Computed values

compound  system  theory  remark  result
4H-SiC  pair made of Sc on the Si site and Ti on the Si site (ScSi–TiSi), 4H polytype, charge 0, spin 1/2, on the quasi-cubic site of Si and the quasi-cubic site of Si, about C1 symmetry, nucleus: C with 4 Si at 1.90 to 1.93 Å, 3.19 Å from the atom with the most spin  r²SCAN on HSE06 geometries  in a test radical the isotropic part was over 25% off the all-electron value  isotropic ¹³C hyperfine coupling constant 6.49 MHz; b(¹³C) (where A∥ = a + 2b) 3.50 MHz
adsorbate-free Pd(111) surface  ordered monolayer of the amine C12H27N (R-NH2 → RNH2*, R = dodecyl), 4.36 molecules per nm², 2 per cell  optB88-vdW on rev-vdW-DF2 geometries  not checked against measurements; r2SCAN+rVV10's magnetism here may be an artefact; noisy by about 0.05 eV  bare-surface work function Φ_0 5.58 eV